HISS gives a film with its surfaces parallel to the (110) planes of MgCaSrP2 (thickness: approx. 8 Å, indexing: ordered cell, substitution: Hg for outermost Ca) a theoretical band gap of 1.73 eV.

PBEsol predicts that a film with its surfaces parallel to the (110) planes of Y2MgCa (ca. 8 Å thick, in the ordered crystal's own setting) has a theoretical band gap of 0.00 eV.

optB88-vdW gives MnInF3 (Ama2) (remark: not the ground state) a theoretical band gap of 1.77 eV.

HSE06 predicts that Cd2BaK2Te4 (C2/m) has a theoretical band gap of 2.02 eV.

HISS predicts that a film with its surfaces parallel to the (100) planes of Ir2SrSi2 (thickness: approx. 8 Å, indexing: ordered cell, substitution: Ni for outermost Ir) has a theoretical band gap of 0.00 eV.

PBEsol gives the FeSc3C4(010) surface (Immm) (film 4.3 angstroms in thickness) a theoretical band gap of 0.00 eV. As measured, bulk FeSc3C4 (Immm) has a band gap of 0 eV (a metal, no gap).

PBEsol gives the InSc2N3(010) surface (Pmmn) (film 9.1 angstroms in thickness) a theoretical band gap of 1.02 eV.

HSE06 gives the Al3Cu2Ru(101) surface (P4/mmm) (film 14.2 angstroms in thickness) a theoretical band gap of 0.00 eV.

HSE06 gives a film with its surfaces parallel to the (001) planes of Sr2SbBr (slab thickness ca. 10 Å, Miller indices {100} in the underlying cubic lattice, P substitution at the outermost Sb positions) a theoretical band gap of 1.72 eV.

optPBE-vdW gives the (110) surface of Pt2NiAg (P4/mmm) (7.7 Å film) a theoretical band gap of 0.00 eV.

MS-PBEl gives a nanosheet of Ga5InTe3Se3 (Cm) (1-layer) a theoretical band gap of 1.79 eV.

PBEsol gives the Ga4HgSb4Te(11-20) surface (R3m) (film 6.5 angstroms in thickness) a theoretical band gap of 0.16 eV.

HSE06 predicts that Li10ZnAgCu2 (C2) has a theoretical band gap of 0.00 eV.

HSE06+D3(BJ) gives PtSTe (Cm) a theoretical band gap of 0.00 eV.

HSE06+D3(BJ) predicts that a nanosheet of TiSbSe4 (C2/m) (2 ML) has a theoretical band gap of 0.00 eV.

HSE06 predicts that the Ga3InCu(010) surface (P21/m) (film 5.8 angstroms in thickness) has a theoretical band gap of 0.00 eV.